Relaxed structures from a DFT study of Si on P's site at the P core of the 90° Shockley partial in GaP (F-43m)

They can include metastable forms and reference structures, such as a clean host or a free molecule. Learned potentials proposed many of the starting structures, and made any amorphous part.

The defect in the dipole's cell (Ga288P287Si, charge -3), relaxed in r2SCAN:
576
Lattice="18.8726 -18.9398 0.0166 21.1277 18.9398 -0.0294 0 0 15.4207" pbc="T T T"
P 19.654 -16.176 0.039
Ga 21.852 -15.378 0.03
P 15.072 -13.017 0.026
P 21.754 -13.014 0.017
Ga 17.301 -12.227 0.023
P 10.558 -9.855 0.028
P 17.275 -9.857 0.015
Ga 12.8 -9.051 0.008
Ga 19.505 -9.072 0.009
P 19.542 -6.706 0.004
Ga 28.379 -5.956 0.003
Ga 8.265 -5.876 0.023
Ga 15.097 -5.899 0.004
P 34.829 -3.63 0.002
P 8.177 -3.515 0.022
Ga 3.662 -2.758 0.034
Ga 17.491 -2.753 -0.003
P 17.827 -0.404 -0.003
P 36.78 -0.417 -0.01
P 34.079 2.702 0.024
P 20.338 2.763 -0.011
Ga 29.447 3.467 0.04
Ga 16.009 3.614 -0.006
Ga 36.297 3.55 0.013
P 22.687 5.923 -0.008
P 29.434 5.868 0.017
P 16.077 5.955 -0.003
Ga 18.282 6.731 -0.006
Ga 24.932 6.699 -0.005
Ga 31.682 6.684 0.006
P 18.295 9.082 0.001
P 24.958 9.069 -0.001
Ga 13.881 9.828 0.013
Ga 20.507 9.87 -0.002
Ga 27.195 9.864 0.007
P 13.85 12.166 0.045
P 20.467 12.226 0.004
P 27.165 12.235 -0.001
Ga 16.045 12.97 -0.005
Ga 22.681 13.017 0.001
P 22.577 15.375 0.005
Ga 18.123 16.155 -0.001
P 3.342 -0.401 0.102
Ga 1.106 0.401 0.072
Ga 7.599 0.392 0.057
Ga 30.675 -2.844 0.152
Ga 13.391 0.591 0.232
Si 31.279 -0.581 0.692
Ga 11.168 0.586 1.296
P 33.363 -0.581 1.723
P 11.772 -3.426 1.793
P 27.648 -0.454 1.821
Ga 23.41 0.4 1.839
P 10.558 2.831 1.826
P 18.427 -13.015 1.949
P 25.045 -12.982 1.917
Ga 20.643 -12.228 1.942
P 13.907 -9.868 1.942
P 20.611 -9.866 1.934
P 27.22 -9.862 1.909
Ga 16.15 -9.072 1.943
Ga 22.825 -9.07 1.929
Ga 29.442 -9.135 1.919
P 29.433 -6.809 1.919
P 16.192 -6.696 1.943
P 22.853 -6.713 1.922
P 9.45 -6.628 1.946
Ga 18.438 -5.915 1.933
Ga 25.073 -5.936 1.912
Ga 11.709 -5.814 1.88
P 25.162 -3.577 1.899
P 18.565 -3.549 1.933
Ga 27.383 -2.815 1.89
Ga 14.123 -2.695 1.905
Ga 20.815 -2.749 1.913
P 21.138 -0.395 1.897
Ga 16.833 0.4 1.949
Ga 37.758 0.398 1.945
P 4.08 2.762 1.939
P 17.045 2.764 1.923
P 23.703 2.756 1.897
Ga 32.821 3.409 1.941
Ga 25.995 3.508 1.898
Ga 6.246 3.611 1.899
Ga 19.261 3.562 1.922
Ga 12.721 3.673 1.896
P 32.791 5.831 1.928
P 19.362 5.924 1.924
P 26.061 5.891 1.915
P 12.768 5.998 1.919
Ga 8.372 6.742 1.872
Ga 14.984 6.724 1.926
Ga 21.586 6.716 1.923
Ga 28.318 6.675 1.95
P 14.986 9.062 1.938
P 21.615 9.079 1.928
P 28.335 9.07 1.935
Ga 17.186 9.861 1.932
Ga 23.843 9.87 1.928
P 17.141 12.211 1.938
P 23.814 12.236 1.932
Ga 19.34 13.009 1.931
Ga 26.042 13.043 1.933
P 19.229 15.364 1.933
Ga 21.421 16.167 1.927
P 21.123 18.529 1.937
P 16.324 -16.176 1.963
Ga 18.536 -15.378 1.962
Ga 13.906 -12.262 1.952
Ga 9.441 -9.027 1.957
Ga 31.633 -6.046 2.023
P 4.831 -3.532 1.967
Ga 33.751 -2.895 1.95
Ga 7.061 -2.685 1.992
P 14.638 -0.381 1.977
Ga 4.472 0.407 2.009
P 30.469 2.666 2.035
P 31.587 -3.729 2.109
P 6.755 -0.329 2.115
Ga 29.834 0.328 2.277
P 11.32 -0.348 3.524
Ga 26.588 0.362 3.728
Ga 26.115 -9.112 3.841
P 26.111 -6.776 3.841
P 12.812 -6.632 3.84
Ga 28.334 -6.085 3.841
Ga 21.766 -5.919 3.847
P 28.317 -3.771 3.811
P 21.881 -3.559 3.838
Ga 24.109 -2.771 3.823
Ga 10.757 -2.641 3.774
P 24.37 -0.413 3.809
P 36.615 -0.413 3.821
Ga 34.303 0.352 3.783
P 13.748 2.767 3.812
P 20.353 2.761 3.843
P 7.289 2.886 3.846
Ga 36.284 3.537 3.849
Ga 15.956 3.551 3.845
Ga 22.601 3.552 3.833
Ga 9.485 3.657 3.773
P 22.702 5.921 3.843
P 9.471 5.993 3.793
Ga 11.676 6.747 3.844
Ga 24.948 6.705 3.843
P 11.667 9.075 3.846
P 24.981 9.084 3.85
P 19.649 -16.179 3.888
Ga 21.852 -15.382 3.883
P 15.064 -13.03 3.876
P 21.745 -13.024 3.87
Ga 17.294 -12.237 3.873
Ga 23.948 -12.232 3.858
P 10.559 -9.865 3.879
P 17.273 -9.868 3.866
P 23.906 -9.88 3.854
Ga 19.502 -9.08 3.861
Ga 12.792 -9.029 3.862
P 19.54 -6.716 3.855
Ga 15.078 -5.873 3.869
Ga 8.339 -5.773 3.881
P 34.817 -3.607 3.91
P 15.177 -3.502 3.875
P 8.362 -3.36 3.885
Ga 3.632 -2.765 3.881
Ga 17.469 -2.738 3.86
P 3.305 -0.406 3.883
P 17.826 -0.39 3.909
Ga 1.069 0.396 3.878
Ga 13.53 0.389 3.886
Ga 20.083 0.403 3.857
P 27.075 2.705 3.853
P 34.047 2.722 3.852
Ga 29.405 3.484 3.947
P 16.048 5.911 3.854
P 29.421 5.876 3.906
Ga 18.259 6.706 3.852
Ga 31.681 6.672 3.862
P 18.281 9.065 3.859
Ga 13.889 9.808 3.876
Ga 20.494 9.861 3.856
Ga 27.222 9.899 3.859
P 13.866 12.132 3.91
P 20.452 12.22 3.86
P 27.222 12.289 3.854
Ga 16.038 12.985 3.876
Ga 22.665 13.012 3.856
P 22.552 15.37 3.856
Ga 18.105 16.171 3.857
Ga 30.444 -2.918 4.02
Ga 7.742 0.582 4.111
P 29.826 -0.611 4.479
Ga 9.958 0.58 5.171
P 27.797 -0.626 5.48
Ga 27.33 -2.933 5.73
P 10.53 2.826 5.684
Ga 12.73 3.582 5.748
Ga 8.373 6.731 5.735
P 16.294 -16.182 5.813
Ga 18.515 -15.391 5.812
P 18.415 -13.025 5.804
P 25.041 -12.985 5.798
Ga 13.94 -12.226 5.805
Ga 20.632 -12.238 5.798
P 20.6 -9.875 5.791
P 27.218 -9.869 5.769
P 13.923 -9.845 5.787
Ga 16.162 -9.065 5.793
Ga 22.813 -9.083 5.779
Ga 29.434 -9.118 5.789
Ga 9.443 -9.036 5.809
P 29.418 -6.791 5.792
P 16.203 -6.697 5.784
P 22.834 -6.729 5.776
P 9.451 -6.637 5.806
Ga 25.053 -5.967 5.769
Ga 31.624 -6.029 5.837
Ga 18.447 -5.916 5.783
Ga 11.707 -5.819 5.787
P 4.805 -3.556 5.797
P 18.576 -3.555 5.776
P 25.113 -3.616 5.757
P 11.761 -3.426 5.783
Ga 20.824 -2.756 5.772
Ga 33.682 -2.782 5.82
Ga 7.021 -2.699 5.793
Ga 14.082 -2.676 5.824
P 21.145 -0.403 5.779
P 33.374 -0.427 5.766
Ga 4.302 0.395 5.835
Ga 16.683 0.406 5.83
Ga 23.379 0.406 5.761
Ga 37.706 0.388 5.771
P 4.069 2.764 5.797
P 17.027 2.759 5.777
P 23.685 2.761 5.769
Ga 19.256 3.548 5.769
Ga 25.961 3.536 5.761
Ga 32.918 3.521 5.814
Ga 6.246 3.609 5.794
P 12.757 5.935 5.759
P 19.36 5.914 5.776
P 26.05 5.909 5.779
P 32.839 5.902 5.789
Ga 14.967 6.704 5.785
Ga 21.586 6.705 5.771
Ga 28.306 6.697 5.817
P 14.979 9.048 5.804
P 21.613 9.069 5.778
P 28.331 9.083 5.796
Ga 17.18 9.855 5.788
Ga 23.841 9.858 5.777
P 17.139 12.206 5.801
P 23.805 12.222 5.778
Ga 19.334 13.019 5.787
Ga 26.03 13.026 5.776
P 19.223 15.377 5.789
Ga 21.417 16.177 5.783
P 21.116 18.54 5.773
P 31.566 -3.707 5.892
P 6.491 -0.383 5.864
P 14.387 -0.323 5.942
P 30.669 2.719 5.866
Ga 31.138 0.391 6.105
P 9.802 -0.373 7.376
Ga 10.404 -2.666 7.622
P 24.542 -0.413 7.618
Ga 26.879 0.357 7.552
Ga 9.499 3.631 7.626
P 19.641 -16.181 7.739
Ga 21.841 -15.385 7.735
P 15.067 -13.023 7.737
P 21.744 -13.023 7.725
Ga 17.295 -12.231 7.735
Ga 23.938 -12.202 7.713
P 10.56 -9.866 7.74
P 17.272 -9.86 7.725
P 23.906 -9.857 7.709
Ga 12.8 -9.056 7.72
Ga 19.502 -9.075 7.72
Ga 26.121 -9.095 7.696
P 26.122 -6.756 7.7
P 12.84 -6.674 7.694
P 19.539 -6.709 7.716
Ga 28.333 -6.01 7.715
Ga 8.266 -5.877 7.733
Ga 15.098 -5.901 7.714
Ga 21.769 -5.917 7.708
P 28.352 -3.685 7.69
P 21.891 -3.553 7.702
P 34.784 -3.582 7.749
P 8.179 -3.516 7.732
P 15.226 -3.54 7.707
Ga 3.656 -2.756 7.737
Ga 17.495 -2.755 7.708
Ga 24.127 -2.758 7.689
P 17.832 -0.406 7.708
P 36.68 -0.409 7.716
Ga 1.068 0.394 7.746
Ga 20.064 0.403 7.691
P 27.122 2.717 7.658
P 34.063 2.705 7.734
P 7.339 2.776 7.7
P 20.339 2.76 7.7
P 13.819 2.889 7.701
Ga 36.281 3.541 7.725
Ga 16.01 3.612 7.706
Ga 22.586 3.556 7.696
P 22.688 5.92 7.704
P 29.436 5.856 7.735
P 9.467 5.97 7.658
P 16.078 5.953 7.711
Ga 11.678 6.721 7.684
Ga 18.282 6.731 7.705
Ga 24.933 6.697 7.708
Ga 31.686 6.669 7.728
P 11.67 9.055 7.691
P 18.296 9.082 7.712
P 24.959 9.067 7.71
Ga 13.875 9.84 7.727
Ga 20.506 9.873 7.706
Ga 27.194 9.866 7.722
P 20.464 12.23 7.708
P 27.166 12.236 7.711
Ga 16.021 13.012 7.719
Ga 22.677 13.02 7.706
P 22.571 15.379 7.704
Ga 18.088 16.174 7.715
Ga 30.531 -2.882 7.823
P 3.317 -0.401 7.792
Ga 34.391 0.316 7.787
Ga 7.601 0.392 7.766
Ga 29.439 3.452 7.77
P 13.837 12.181 7.762
Ga 13.39 0.591 7.943
P 30.896 -0.661 8.097
Ga 11.168 0.588 9.007
P 11.772 -3.428 9.503
P 10.558 2.832 9.537
P 25.045 -12.983 9.626
P 20.609 -9.868 9.645
P 27.222 -9.86 9.62
Ga 22.822 -9.074 9.641
Ga 29.445 -9.125 9.632
P 29.435 -6.799 9.63
P 22.848 -6.717 9.636
Ga 18.44 -5.915 9.645
Ga 25.066 -5.942 9.628
Ga 11.709 -5.815 9.59
P 25.152 -3.585 9.622
P 18.568 -3.549 9.646
Ga 27.371 -2.826 9.615
Ga 14.123 -2.696 9.615
Ga 20.819 -2.749 9.629
P 27.654 -0.47 9.573
P 21.143 -0.396 9.612
Ga 23.418 0.395 9.557
Ga 37.768 0.392 9.634
P 4.076 2.762 9.644
P 17.046 2.762 9.633
P 23.705 2.753 9.611
Ga 25.997 3.504 9.613
Ga 6.244 3.61 9.607
Ga 19.261 3.56 9.631
Ga 12.721 3.675 9.606
P 19.363 5.922 9.632
P 26.062 5.888 9.626
P 12.768 6.001 9.63
Ga 8.372 6.745 9.583
Ga 14.983 6.728 9.635
Ga 21.586 6.717 9.631
P 14.985 9.067 9.646
P 21.615 9.08 9.635
P 28.336 9.067 9.647
Ga 17.185 9.868 9.637
Ga 23.842 9.872 9.636
P 17.14 12.217 9.638
P 23.813 12.238 9.637
Ga 19.338 13.015 9.635
Ga 26.04 13.046 9.641
P 19.23 15.366 9.63
Ga 21.42 16.169 9.628
P 21.133 18.53 9.63
P 16.32 -16.179 9.671
Ga 18.529 -15.381 9.668
P 18.427 -13.017 9.658
Ga 13.908 -12.267 9.668
Ga 20.641 -12.23 9.652
P 13.908 -9.871 9.653
Ga 16.15 -9.073 9.655
Ga 9.443 -9.031 9.668
P 16.193 -6.697 9.654
P 9.451 -6.631 9.656
Ga 31.621 -5.974 9.722
P 4.829 -3.529 9.671
Ga 7.059 -2.684 9.699
Ga 33.724 -2.707 9.688
P 14.637 -0.382 9.686
P 33.33 -0.415 9.723
Ga 4.461 0.406 9.703
Ga 16.833 0.398 9.658
P 30.506 2.618 9.731
Ga 32.858 3.379 9.68
P 32.798 5.814 9.65
Ga 28.321 6.67 9.664
P 31.574 -3.645 9.783
P 6.748 -0.328 9.818
Ga 29.885 0.291 9.923
P 11.319 -0.348 11.234
P 12.812 -6.632 11.55
P 28.342 -3.759 11.53
Ga 24.117 -2.77 11.547
Ga 10.755 -2.641 11.483
P 24.378 -0.413 11.532
Ga 26.594 0.365 11.452
Ga 34.567 0.35 11.489
P 13.747 2.767 11.522
Ga 22.6 3.554 11.542
Ga 9.483 3.66 11.483
P 9.472 5.997 11.504
P 19.65 -16.177 11.595
Ga 21.852 -15.382 11.591
P 15.082 -13.017 11.59
P 21.748 -13.022 11.58
Ga 17.306 -12.227 11.585
Ga 23.95 -12.229 11.568
P 10.559 -9.868 11.59
P 17.28 -9.86 11.578
P 23.91 -9.877 11.565
Ga 19.507 -9.075 11.573
Ga 26.12 -9.107 11.552
Ga 12.792 -9.029 11.572
P 26.12 -6.77 11.554
P 19.544 -6.712 11.568
Ga 28.343 -6.072 11.554
Ga 15.078 -5.874 11.579
Ga 21.769 -5.916 11.562
Ga 8.338 -5.772 11.589
P 21.886 -3.557 11.556
P 34.837 -3.592 11.579
P 15.176 -3.502 11.585
P 8.36 -3.358 11.593
Ga 3.634 -2.765 11.587
Ga 17.468 -2.738 11.571
P 3.317 -0.405 11.586
P 17.823 -0.39 11.619
P 36.811 -0.409 11.602
Ga 1.086 0.399 11.573
Ga 13.529 0.389 11.596
Ga 20.079 0.404 11.565
P 27.085 2.703 11.564
P 34.098 2.716 11.595
P 20.352 2.762 11.553
P 7.287 2.888 11.555
Ga 29.432 3.447 11.649
Ga 15.955 3.551 11.554
Ga 36.304 3.552 11.57
P 16.048 5.911 11.562
P 22.7 5.923 11.552
P 29.431 5.851 11.608
Ga 18.26 6.705 11.558
Ga 24.946 6.708 11.551
Ga 31.686 6.667 11.571
Ga 11.677 6.753 11.555
P 11.67 9.083 11.557
P 18.283 9.063 11.561
P 24.979 9.087 11.558
Ga 13.887 9.831 11.575
Ga 20.495 9.861 11.562
Ga 27.221 9.9 11.567
P 13.868 12.16 11.597
P 20.455 12.219 11.563
P 27.22 12.291 11.563
Ga 16.046 13.005 11.572
Ga 22.667 13.012 11.562
P 22.555 15.37 11.559
Ga 18.136 16.172 11.57
Ga 30.475 -2.9 11.737
Ga 7.735 0.582 11.817
P 29.943 -0.59 12.252
Ga 9.954 0.58 12.878
P 27.855 -0.602 13.183
Ga 27.375 -2.904 13.448
P 33.508 -0.433 13.416
P 10.528 2.825 13.393
Ga 8.376 6.737 13.447
P 16.324 -16.176 13.534
Ga 18.534 -15.379 13.528
P 18.428 -13.015 13.516
P 25.044 -12.981 13.508
Ga 13.947 -12.218 13.513
Ga 20.644 -12.23 13.509
P 20.609 -9.867 13.502
P 27.224 -9.861 13.48
P 13.926 -9.839 13.498
Ga 16.165 -9.061 13.503
Ga 22.823 -9.074 13.491
Ga 29.44 -9.107 13.501
Ga 9.442 -9.033 13.515
P 29.436 -6.777 13.502
P 16.204 -6.694 13.495
P 22.849 -6.719 13.489
P 9.449 -6.634 13.515
Ga 25.07 -5.953 13.483
Ga 31.647 -6.022 13.54
Ga 18.447 -5.914 13.494
Ga 11.705 -5.818 13.496
P 4.804 -3.555 13.508
P 18.574 -3.553 13.488
P 25.15 -3.602 13.476
P 11.759 -3.425 13.492
Ga 20.82 -2.753 13.483
Ga 33.739 -2.793 13.495
Ga 7.02 -2.698 13.503
Ga 14.08 -2.675 13.534
P 21.136 -0.4 13.489
Ga 4.301 0.397 13.548
Ga 16.68 0.407 13.539
Ga 23.365 0.413 13.466
Ga 37.857 0.408 13.506
P 4.069 2.766 13.508
P 17.026 2.76 13.487
P 23.685 2.766 13.477
Ga 25.963 3.543 13.464
Ga 32.944 3.532 13.514
Ga 6.246 3.611 13.505
Ga 12.729 3.582 13.457
Ga 19.255 3.55 13.478
P 12.757 5.935 13.468
P 19.358 5.916 13.485
P 26.049 5.914 13.485
P 32.847 5.911 13.504
Ga 14.966 6.708 13.49
Ga 21.585 6.707 13.48
Ga 28.309 6.692 13.513
P 14.979 9.054 13.503
P 21.612 9.071 13.487
P 28.331 9.08 13.499
Ga 17.185 9.848 13.49
Ga 23.84 9.859 13.486
P 17.151 12.196 13.491
P 23.804 12.224 13.488
Ga 19.347 13.008 13.496
Ga 26.029 13.027 13.485
P 19.249 15.362 13.497
Ga 21.44 16.172 13.497
P 21.217 18.54 13.51
P 31.613 -3.703 13.601
P 6.49 -0.382 13.575
P 30.698 2.714 13.574
P 14.386 -0.323 13.652
Ga 31.319 0.406 13.904
P 9.801 -0.372 15.086
Ga 26.856 0.376 15.234
Ga 10.402 -2.666 15.332
P 24.53 -0.406 15.317
Ga 34.549 0.338 15.341
Ga 9.498 3.63 15.336
Ga 23.948 -12.189 15.425
P 23.922 -9.841 15.42
Ga 26.139 -9.07 15.406
P 12.839 -6.671 15.404
P 26.16 -6.722 15.411
Ga 21.772 -5.914 15.417
P 28.456 -3.609 15.408
P 15.223 -3.538 15.417
P 21.894 -3.55 15.409
Ga 24.129 -2.753 15.392
Ga 20.058 0.407 15.4
P 27.123 2.73 15.36
P 7.338 2.776 15.411
P 13.818 2.888 15.41
Ga 22.585 3.56 15.403
P 9.467 5.969 15.368
Ga 11.678 6.718 15.393
P 11.672 9.053 15.4
